Relaxed structures from a DFT study of Nb on Si's site at the C core of the 90° Shockley partial in SiC (F-43m)

They can include metastable forms and reference structures, such as a clean host or a free molecule. Learned potentials proposed many of the starting structures, and made any amorphous part.

The defect in the dipole's cell (C288NbSi287, net moment 1 μB), relaxed in r2SCAN:
576
Lattice="15.0888 -15.1411 0.0158 16.9147 15.1411 -0.0209 0 0 12.3218" pbc="T T T"
Si 15.612 -7.252 0.005
C 15.645 -5.362 0.005
C 20.927 -5.382 0.007
Si 22.7 -4.788 0.023
Si 6.6 -4.691 0.009
Si 17.431 -4.735 0.003
C 22.749 -2.902 0.027
C 27.846 -2.909 0.009
C 6.525 -2.801 0.005
C 17.532 -2.846 0.001
Si 2.878 -2.196 0.01
Si 14.03 -2.197 0.002
C 2.622 -0.309 0.031
C 14.288 -0.313 0.003
Si 0.82 0.321 0.001
Si 6.054 0.362 0.015
C 16.27 2.211 -0.002
Si 18.068 2.842 -0.006
Si 12.822 2.899 0
C 18.149 4.733 0.002
C 23.541 4.68 0.027
C 12.867 4.765 0.006
Si 14.628 5.379 0.004
Si 19.946 5.355 0.005
Si 25.352 5.351 0
C 9.342 7.243 -0.002
C 14.636 7.256 0.007
C 19.965 7.253 0.003
Si 11.105 7.853 0.021
Si 16.401 7.887 0
Si 21.755 7.888 0.006
C 11.082 9.717 0.049
C 16.365 9.773 -0.004
C 21.731 9.79 -0.005
Si 12.828 10.359 0.008
Si 18.129 10.408 -0.008
C 18.034 12.297 -0.016
Si 10.912 0.502 0.138
Si 23.479 2.75 0.055
Si 24.519 -2.323 0.172
C 25.042 -0.49 0.612
Si 8.813 0.506 1.166
C 26.592 -0.458 1.304
C 9.409 -2.73 1.448
C 13.078 -12.936 1.544
Si 14.835 -12.295 1.549
C 14.748 -10.405 1.547
C 20.036 -10.366 1.53
Si 16.514 -9.77 1.546
C 11.139 -7.874 1.544
C 16.495 -7.884 1.545
C 21.779 -7.881 1.538
Si 18.263 -7.252 1.544
Si 12.934 -7.247 1.546
C 18.29 -5.372 1.544
C 7.548 -5.292 1.546
C 12.968 -5.347 1.547
Si 20.062 -4.759 1.546
Si 9.367 -4.658 1.507
Si 14.772 -4.727 1.546
C 20.136 -2.878 1.541
C 14.875 -2.835 1.548
Si 11.336 -2.15 1.526
Si 16.69 -2.205 1.54
C 22.124 -0.41 1.493
C 16.925 -0.319 1.527
Si 18.746 0.309 1.5
Si 30.187 0.31 1.508
C 3.269 2.229 1.532
C 13.644 2.22 1.542
C 18.943 2.197 1.53
C 8.45 2.32 1.466
Nb 26.176 2.602 1.481
Si 20.77 2.803 1.539
Si 4.989 2.905 1.516
Si 10.201 2.948 1.525
Si 15.42 2.85 1.542
C 15.493 4.737 1.543
C 20.84 4.708 1.545
C 10.221 4.796 1.539
C 26.242 4.766 1.538
Si 6.701 5.403 1.508
Si 11.99 5.382 1.545
Si 17.272 5.368 1.542
C 17.29 7.259 1.542
C 22.665 7.252 1.549
Si 13.748 7.874 1.548
Si 19.071 7.891 1.541
C 13.715 9.751 1.549
C 19.042 9.787 1.536
Si 15.466 10.393 1.536
Si 20.822 10.431 1.534
C 15.376 12.276 1.523
Si 17.115 12.929 1.522
C 16.897 14.82 1.516
Si 11.136 -9.792 1.552
Si 23.549 -7.292 1.551
Si 7.542 -7.225 1.557
C 23.544 -5.443 1.56
Si 25.293 -4.834 1.627
C 3.827 -2.813 1.554
Si 21.905 -2.288 1.556
Si 26.965 -2.315 1.556
Si 5.612 -2.143 1.567
C 5.34 -0.256 1.612
C 11.754 -0.299 1.589
Si 3.486 0.344 1.562
Si 13.496 0.329 1.559
Si 22.649 5.328 1.569
C 11.99 7.245 1.557
C 25.265 -2.986 1.718
C 24.152 2.031 1.668
Si 23.846 0.192 1.87
C 9.091 -0.276 2.892
Si 8.601 -2.103 3.021
C 29.299 -0.345 3.012
Si 21.31 0.26 3.029
Si 27.441 0.251 2.991
Si 7.582 2.948 3.014
C 7.583 4.803 3.042
C 15.73 -12.927 3.089
Si 17.476 -12.286 3.092
C 12.062 -10.417 3.087
C 17.402 -10.402 3.086
Si 13.844 -9.778 3.086
Si 19.155 -9.76 3.081
C 8.434 -7.867 3.102
C 13.828 -7.884 3.085
C 19.134 -7.888 3.083
Si 15.611 -7.255 3.084
Si 20.897 -7.275 3.081
Si 10.236 -7.228 3.082
C 15.645 -5.365 3.084
C 20.902 -5.419 3.086
C 10.256 -5.299 3.07
Si 22.668 -4.849 3.094
Si 12.08 -4.702 3.086
Si 17.429 -4.737 3.084
Si 6.652 -4.634 3.093
C 22.67 -3.024 3.092
C 27.85 -2.898 3.101
C 12.162 -2.804 3.096
C 17.528 -2.849 3.082
C 6.647 -2.667 3.091
Si 2.87 -2.198 3.088
Si 14.02 -2.191 3.091
Si 19.315 -2.228 3.08
C 2.63 -0.307 3.086
C 14.29 -0.307 3.113
C 19.525 -0.34 3.061
Si 0.832 0.323 3.069
Si 10.863 0.347 3.091
Si 16.096 0.323 3.088
C 27.341 2.128 3.143
C 11.014 2.238 3.06
C 16.276 2.211 3.08
C 21.601 2.153 3.119
C 5.827 2.352 3.067
Si 18.074 2.84 3.078
Si 29.076 2.827 3.072
Si 12.787 2.855 3.077
C 12.846 4.736 3.084
C 18.155 4.734 3.08
C 23.54 4.677 3.131
Si 25.355 5.345 3.089
Si 9.345 5.4 3.074
Si 14.617 5.363 3.083
Si 19.952 5.358 3.085
C 14.629 7.245 3.086
C 9.34 7.254 3.083
C 19.975 7.264 3.081
Si 11.108 7.849 3.103
Si 16.397 7.882 3.082
Si 21.771 7.905 3.085
C 11.092 9.702 3.13
C 16.362 9.769 3.077
C 21.763 9.83 3.075
Si 12.828 10.361 3.093
Si 18.126 10.406 3.073
C 18.029 12.295 3.064
Si 14.474 12.911 3.056
Si 6.017 0.502 3.215
Si 23.462 2.747 3.214
Si 24.35 -2.352 3.272
C 23.827 -0.52 3.734
Si 8.108 0.512 4.25
C 22.289 -0.507 4.409
C 8.441 2.321 4.549
C 13.074 -12.938 4.631
Si 14.832 -12.299 4.631
C 14.744 -10.408 4.628
C 20.034 -10.363 4.63
Si 11.155 -9.78 4.626
Si 16.511 -9.773 4.627
C 11.141 -7.872 4.621
C 16.492 -7.886 4.626
C 21.78 -7.88 4.622
Si 18.261 -7.255 4.623
Si 23.548 -7.284 4.639
Si 7.54 -7.223 4.638
Si 12.937 -7.248 4.623
C 12.971 -5.352 4.621
C 18.286 -5.376 4.624
C 23.544 -5.43 4.646
C 7.547 -5.295 4.635
Si 20.059 -4.769 4.624
Si 9.364 -4.661 4.622
Si 14.774 -4.73 4.624
C 20.13 -2.895 4.623
C 3.809 -2.831 4.623
C 14.881 -2.841 4.625
C 9.402 -2.733 4.619
Si 21.9 -2.333 4.614
Si 26.958 -2.279 4.635
Si 16.692 -2.205 4.623
Si 5.577 -2.144 4.628
C 26.729 -0.393 4.551
C 16.928 -0.32 4.624
Si 3.424 0.335 4.645
Si 13.431 0.34 4.649
Si 18.727 0.314 4.609
Si 30.169 0.31 4.573
C 3.262 2.229 4.621
C 13.632 2.222 4.622
C 18.926 2.204 4.627
Si 15.416 2.847 4.619
Si 20.744 2.821 4.636
Si 26.347 2.816 4.64
Si 4.985 2.91 4.619
Si 10.195 2.902 4.598
C 15.49 4.735 4.623
C 20.832 4.721 4.632
C 26.283 4.715 4.621
C 10.217 4.768 4.609
Si 6.702 5.401 4.594
Si 11.984 5.371 4.627
Si 17.272 5.365 4.621
C 11.988 7.237 4.639
C 17.289 7.255 4.621
C 22.661 7.261 4.632
Si 13.748 7.868 4.627
Si 19.069 7.886 4.621
C 13.717 9.743 4.627
C 19.037 9.78 4.613
Si 15.464 10.395 4.616
Si 20.816 10.422 4.613
C 15.374 12.284 4.603
Si 17.115 12.93 4.601
C 16.899 14.823 4.584
Si 25.3 -4.828 4.685
C 25.276 -2.978 4.742
Si 11.293 -2.153 4.651
C 5.167 -0.282 4.681
C 11.572 -0.268 4.695
C 24.555 2.14 4.738
Si 22.643 5.342 4.65
Si 24.982 0.256 4.948
C 7.828 -0.283 5.96
C 10.271 -5.327 6.15
Si 8.32 -2.137 6.093
C 19.626 -0.338 6.105
C 29.364 -0.34 6.123
Si 21.505 0.259 6.052
Si 27.568 0.261 6.079
C 21.682 2.158 6.142
C 5.88 2.257 6.143
Si 29.055 2.829 6.15
Si 7.592 2.935 6.101
C 7.582 4.791 6.128
Si 9.346 5.387 6.148
C 18.033 12.298 6.145
Si 14.473 12.906 6.142
C 15.726 -12.927 6.172
Si 17.471 -12.284 6.173
C 12.059 -10.416 6.169
C 17.402 -10.397 6.168
Si 13.843 -9.778 6.168
Si 19.153 -9.742 6.162
C 8.442 -7.879 6.176
C 13.825 -7.883 6.166
C 19.14 -7.869 6.164
Si 15.61 -7.254 6.166
Si 20.909 -7.255 6.162
Si 10.242 -7.24 6.162
C 15.644 -5.363 6.166
C 20.928 -5.381 6.168
Si 22.7 -4.788 6.185
Si 6.6 -4.691 6.172
Si 12.089 -4.715 6.162
Si 17.431 -4.735 6.165
C 22.751 -2.902 6.187
C 27.847 -2.919 6.169
C 6.525 -2.801 6.167
C 12.192 -2.823 6.161
C 17.535 -2.845 6.163
Si 2.877 -2.195 6.171
Si 14.03 -2.197 6.164
Si 19.332 -2.222 6.155
C 2.622 -0.308 6.192
C 14.288 -0.314 6.166
Si 0.82 0.322 6.165
Si 16.085 0.323 6.155
Si 6.054 0.362 6.176
C 16.268 2.212 6.163
C 27.271 2.156 6.166
C 11.07 2.347 6.154
Si 18.066 2.844 6.162
Si 23.541 2.758 6.23
Si 12.821 2.899 6.161
C 18.149 4.734 6.165
C 23.548 4.683 6.19
C 12.866 4.765 6.167
Si 25.352 5.334 6.164
Si 14.628 5.379 6.164
Si 19.945 5.357 6.169
C 9.342 7.242 6.159
C 14.636 7.256 6.167
C 19.964 7.255 6.165
Si 11.105 7.852 6.181
Si 16.4 7.888 6.161
Si 21.754 7.889 6.168
C 11.082 9.715 6.21
C 16.364 9.774 6.157
C 21.731 9.791 6.157
Si 12.829 10.353 6.167
Si 18.129 10.409 6.153
Si 24.521 -2.325 6.333
Si 10.912 0.502 6.299
C 25.054 -0.5 6.766
Si 8.813 0.506 7.327
C 26.591 -0.496 7.473
C 9.409 -2.731 7.609
C 8.45 2.32 7.627
C 13.062 -12.937 7.702
Si 14.826 -12.296 7.708
C 14.745 -10.406 7.708
C 20.037 -10.366 7.691
Si 11.136 -9.804 7.711
Si 16.512 -9.771 7.707
C 11.132 -7.887 7.706
C 16.494 -7.884 7.706
C 21.779 -7.881 7.699
Si 12.931 -7.254 7.708
Si 18.264 -7.25 7.705
Si 23.548 -7.293 7.712
Si 7.544 -7.228 7.718
C 12.966 -5.352 7.708
C 18.293 -5.369 7.705
C 23.543 -5.445 7.721
C 7.549 -5.295 7.707
Si 20.067 -4.754 7.707
Si 9.367 -4.66 7.668
Si 14.771 -4.729 7.707
C 20.148 -2.869 7.702
C 3.827 -2.812 7.715
C 14.876 -2.836 7.709
Si 21.922 -2.273 7.716
Si 26.965 -2.331 7.715
Si 11.336 -2.151 7.687
Si 16.693 -2.204 7.701
Si 5.612 -2.142 7.728
C 22.168 -0.382 7.653
C 16.93 -0.318 7.689
Si 3.488 0.344 7.723
Si 13.495 0.329 7.72
Si 18.755 0.311 7.662
Si 30.178 0.311 7.669
C 3.274 2.229 7.692
C 13.642 2.22 7.703
C 18.954 2.2 7.692
Si 26.272 2.729 7.706
Si 20.791 2.806 7.698
Si 4.992 2.905 7.676
Si 10.2 2.947 7.686
Si 15.417 2.851 7.703
C 15.492 4.738 7.705
C 20.844 4.711 7.706
C 26.246 4.668 7.698
C 10.221 4.796 7.7
Si 22.653 5.331 7.729
Si 6.701 5.403 7.668
Si 11.989 5.382 7.706
Si 17.271 5.37 7.703
C 11.99 7.244 7.718
C 17.289 7.26 7.702
C 22.666 7.254 7.71
Si 13.748 7.873 7.709
Si 19.069 7.892 7.702
C 13.715 9.749 7.71
C 19.041 9.788 7.696
Si 15.464 10.395 7.697
Si 20.821 10.432 7.695
C 15.373 12.28 7.684
Si 17.112 12.93 7.683
C 16.892 14.821 7.677
Si 25.292 -4.838 7.788
C 5.341 -0.255 7.773
C 11.753 -0.299 7.75
C 24.384 2.108 7.823
C 25.262 -2.995 7.878
Si 23.917 0.232 8.032
C 9.091 -0.276 9.053
Si 27.402 0.26 9.117
C 15.736 -12.926 9.24
Si 17.48 -12.285 9.248
C 12.057 -10.423 9.248
C 17.403 -10.401 9.246
Si 13.842 -9.782 9.247
Si 19.156 -9.759 9.241
C 13.826 -7.887 9.246
C 19.135 -7.887 9.243
Si 15.61 -7.256 9.246
Si 20.898 -7.273 9.241
Si 10.237 -7.23 9.244
C 15.646 -5.365 9.245
C 20.904 -5.416 9.247
C 10.257 -5.301 9.231
Si 12.08 -4.703 9.247
Si 17.431 -4.735 9.244
C 17.533 -2.848 9.242
Si 2.87 -2.198 9.248
Si 19.323 -2.224 9.24
Si 8.6 -2.102 9.181
C 2.631 -0.307 9.245
C 19.541 -0.335 9.219
C 29.282 -0.337 9.17
Si 0.833 0.323 9.227
Si 16.097 0.324 9.247
Si 21.336 0.268 9.182
C 11.013 2.238 9.221
C 16.276 2.212 9.239
C 27.251 2.161 9.207
C 5.828 2.353 9.228
Si 18.076 2.842 9.233
Si 29.049 2.817 9.216
Si 7.582 2.948 9.175
Si 12.786 2.856 9.238
C 12.845 4.736 9.246
C 18.155 4.736 9.24
C 7.583 4.803 9.203
Si 25.355 5.332 9.246
Si 9.345 5.4 9.235
Si 14.616 5.364 9.244
Si 19.952 5.36 9.244
C 14.628 7.246 9.247
C 9.34 7.253 9.244
C 19.975 7.266 9.24
Si 16.396 7.883 9.242
Si 21.77 7.907 9.245
C 16.361 9.769 9.237
C 21.762 9.831 9.235
Si 18.126 10.406 9.234
C 18.029 12.295 9.223
Si 14.467 12.915 9.216
C 8.442 -7.88 9.255
Si 22.67 -4.846 9.254
Si 6.651 -4.633 9.252
C 22.675 -3.019 9.252
C 27.85 -2.906 9.261
C 12.162 -2.805 9.257
C 6.646 -2.666 9.25
Si 14.02 -2.191 9.251
C 14.291 -0.307 9.273
Si 10.862 0.347 9.252
C 21.654 2.158 9.262
C 23.546 4.685 9.291
Si 11.108 7.848 9.264
C 11.091 9.7 9.292
Si 12.828 10.357 9.255
Si 24.355 -2.347 9.431
Si 6.018 0.502 9.375
Si 23.532 2.764 9.351
C 23.839 -0.511 9.898
Si 8.108 0.512 10.412
C 22.296 -0.503 10.569
C 26.725 -0.397 10.696
Si 30.174 0.309 10.723
C 8.44 2.321 10.711
C 16.902 14.822 10.74
C 13.088 -12.938 10.76
Si 14.84 -12.298 10.776
C 14.747 -10.407 10.787
C 20.035 -10.363 10.791
Si 11.158 -9.779 10.79
Si 16.513 -9.771 10.787
C 11.142 -7.871 10.783
C 16.493 -7.885 10.786
C 21.78 -7.88 10.782
Si 18.262 -7.254 10.783
Si 23.548 -7.284 10.799
Si 7.54 -7.221 10.792
Si 12.938 -7.247 10.785
C 12.972 -5.351 10.782
C 18.288 -5.375 10.785
C 23.544 -5.43 10.807
C 7.546 -5.293 10.788
Si 20.06 -4.767 10.785
Si 25.3 -4.828 10.846
Si 9.363 -4.661 10.782
Si 14.774 -4.729 10.785
C 20.132 -2.893 10.784
C 3.809 -2.831 10.783
C 14.882 -2.841 10.785
C 9.402 -2.732 10.779
Si 21.903 -2.331 10.774
Si 26.957 -2.28 10.788
Si 11.293 -2.153 10.811
Si 16.693 -2.205 10.782
Si 5.577 -2.144 10.788
C 5.167 -0.282 10.841
C 16.93 -0.319 10.781
Si 3.424 0.335 10.805
Si 13.431 0.34 10.808
Si 18.73 0.314 10.763
C 3.263 2.229 10.78
C 13.632 2.222 10.782
C 18.932 2.204 10.775
Si 15.417 2.847 10.778
Si 20.751 2.82 10.776
Si 26.362 2.815 10.777
Si 4.985 2.91 10.78
Si 10.195 2.902 10.759
C 15.491 4.735 10.783
C 20.833 4.721 10.787
C 26.287 4.715 10.78
C 10.217 4.768 10.77
Si 22.643 5.344 10.81
Si 6.702 5.401 10.754
Si 11.984 5.371 10.788
Si 17.272 5.365 10.781
C 11.988 7.237 10.801
C 17.289 7.255 10.781
C 22.661 7.262 10.789
Si 13.748 7.869 10.79
Si 19.069 7.887 10.781
C 13.717 9.744 10.79
C 19.038 9.78 10.774
Si 15.465 10.394 10.776
Si 20.816 10.422 10.774
C 15.375 12.282 10.76
Si 17.116 12.93 10.76
C 25.274 -2.977 10.904
C 11.572 -0.268 10.855
C 24.57 2.141 10.928
Si 24.986 0.255 11.121
C 7.827 -0.283 12.121
Si 27.605 0.236 12.201
Si 21.487 0.251 12.21
C 27.408 2.107 12.193
C 15.725 -12.927 12.327
Si 17.47 -12.284 12.331
C 12.068 -10.41 12.33
C 17.402 -10.397 12.328
Si 13.848 -9.773 12.33
Si 19.154 -9.742 12.323
C 8.434 -7.861 12.326
C 13.829 -7.879 12.327
C 19.14 -7.869 12.324
Si 20.909 -7.255 12.323
Si 10.24 -7.236 12.323
C 10.271 -5.324 12.31
Si 12.09 -4.713 12.322
C 12.193 -2.822 12.321
Si 19.328 -2.225 12.315
Si 8.32 -2.136 12.253
C 29.385 -0.353 12.28
C 19.616 -0.341 12.264
Si 16.085 0.323 12.313
C 21.644 2.153 12.289
C 5.879 2.257 12.305
C 11.07 2.347 12.315
Si 29.11 2.835 12.288
Si 7.591 2.935 12.263
C 7.582 4.791 12.289
Si 9.346 5.388 12.309
Si 14.481 12.9 12.302
